DFT results

When a W_Ge center in Ge (germanium) (at the measured lattice, charge -1, spin 1/2, about D2d symmetry, nucleus: Ge with 4 Ge at 2.45 Å, 4.01 Å from the atom with the most spin, mean of 4 alike) is calculated with DFT-HSE06 (remark: the isotropic part lacks core polarization), the a_iso(⁷³Ge) is -17.8 MHz and the ⁷³Ge axial hyperfine parameter b (defined by A∥ = a + 2b) is -0.88 MHz.